{"formula": "a-HfO2", "case": "reaction Hf-O + H2O → Hf-OH + H-O of one molecule with one Hf-O bond, at one 2.08 Å bond picked for a low transition state, with the attacked Hf bonded to 6 O, and the leaving O to 3 Hf at angles of 106° and 147° to the bond, in the product", "xc": "r2SCAN+rVV10", "remark": "a learned potential made the glass; other bonds change too; the attacked bond doesn't fully break", "distance from the attacked Hf to the leaving O [Å]": 2.24, "distance from the attacked Hf to the molecule's O [Å]": 2.10, "distance from the molecule's O to the transferred H [Å]": 3.81, "distance from the leaving O to the transferred H [Å]": 0.99}